Calculated properties

HISS predicts that oxygen interstitial defect in a-In-Zn-O, In/Zn = 5/1 (at a site where it rests at charge 0 as a peroxide ion, with O bonded to In at 2.19 Å, In at 2.20 Å, In at 2.64 Å, and O bonded to In at 2.13 Å, In at 2.29 Å, Fermi level at the conduction band minimum, against ½O2) (remark: a learned potential made the glass; not checked against measurements, and a related check on crystals missed; a single hole may be bound too weakly; one site in one model) has an energy of formation for charge state -1 of 0.36 eV.

PBE0-D3(BJ)//ωB97X-D3(BJ) gives the gas-phase dissociation HfCl2(NEt2) → HfCl2 + NEt2 (remark: not checked against measurements) a bond dissociation energy at 0 K of 4.08 eV.

r2SCAN+rVV10 predicts that initially bare InP(110), after adsorbing 8.2 H per nm² (1.47 nm² cell) has a mean QTAIM (Bader) atomic charge of added H bonded to 1 P of -0.49 e and a r(H-P), average bond length for added H atoms bonded to 1 P of 1.416 Å.

r²SCAN gives a Si dangling bond (backed by two Si and one Ge, a centre of the Pb family) near the interface of SiO2 on Si0.75Ge0.25(001) strained to Si (0.9 Å into the Si0.75Ge0.25 from interface 1, total charge 0, reaction: Si• + NH3 → Si-NH2 + H) (remark: one path at one site in one model; the bonds that change differ from those named; the released atom ends up bonded, not free; may include a change elsewhere in the stack; not checked against measurements) an E_TS relative to neutral DB + NH₃(g) of 0.62 eV.

r2SCAN+rVV10 predicts that a lone H ad-atom directly on GaN(101̄0), with no layer in between has a distance to the closest N atom at the energetically most favorable site of 1.02 Å, a z_ad − z_top(clean) at the lowest-energy site of 0.95 Å, a QTAIM (Bader) charge at the minimum-energy site of 0.36 e and an adatom local spin magnetic moment, magnitude, by Hirshfeld analysis at the energetically most favourable site of 0.01 μ_B.

B3LYP-D4/C-PCM predicts that the first transition state in the aqueous cleavage of the Si-O bond of Si(NH2)(OH)2-OSiH3 (a cluster model of silicon oxynitride) by HF with H3O⁺ (3 further explicit waters, etchant at 1 mol/L, its parts already together, associative path; at this point: Si-F forms) has a Si–O distance to the leaving group of 1.607 Å, an unsigned wavenumber of the imaginary mode of 120 cm^-1, a silicon–fluorine separation along the forming bond of 2.480 Å and a bond angle between the attacking and departing groups of 81 deg.

PBE0-D3(BJ)//ωB97X-D3(BJ) predicts that the gas-phase ion-pair formation e⁻ + SnF(dmamp) → Sn(dmamp)⁺ + F⁻ + e⁻ (dmamp: 1-dimethylamino-2-methyl-2-propoxo) (remark: not checked against measurements) has a 0 K thermochemical threshold energy of 7.44 eV.

ωB97M-V without VV10//ωB97X-D3(BJ) predicts that gaseous RhHCl2 (name: dichlorohydridorhodium) (remark: a ground state's spin is unsure) has an electric dipole moment of 0.21 D.

LAK on r2SCAN geometries predicts that an O atom (bonded to 2 Ga and 1 Zn at 1.84 to 1.95 Å) in low-density a-InGaZnO₄ model with ρ = 4.75 g·cm⁻³ (quenched sample no. 5, free of defects) (remark: such values missed their lab check; a learned potential made the glass) has a C_Q (e²qQ/h) of ¹⁷O of 4.76 MHz.

r2SCAN+rVV10 predicts that the reaction [C4H9S]* + Mo(C6H6)2 → [C4H9S]Mo(C6H6)* + C6H6 at a full inhibitor layer of butanethiol (bound by BuSH → C4H9S* + ½ H2; 5.9 per nm²), less one molecule per cell, on bare Mo(110) surface (slab cell with a surface area of 1.54 nm²) (remark: not checked against measurements; from a constrained structure, not a true saddle; its electronic state is in doubt) has a transition-state energy relative to the adsorbed state of 5.41 eV.

GGA-PBEsol predicts that the band of the O-H stretch of OH bonded to Si (2 modes per cell) at the reacting site before the step O-H* + SiH3(NiPr2) → O-SiH3* + HNiPr2 on low-cristobalite SiO₂(101) (single-silanol coverage: 4.9 nm⁻²) (A_cell = 1.6 nm²) (remark: not checked against measurements; rough, from few k-points) has an infrared intensity per cell, sum of the two in-plane polarizations of 800 km/mol.

transition-state theory on ωB97M-V//r2SCAN+rVV10 gives the reaction Hacac → acac* + H* (by O-H scission; Hacac = acetylacetone (enol)) on a-Al₂O₃ with an OH site density of 7.2 sites/nm² (in-plane cell area 1.11 nm², pressure of the gas 10 Pa) (remark: r2SCAN+rVV10 missed its lab check on sticking probabilities; a lower path may exist; one patch of a glass that a learned potential made; the slab has a lower form; with estimated vibrations) a log10 of the forward rate constant from the adsorbed state (s⁻¹) at 250 °C of 2.6.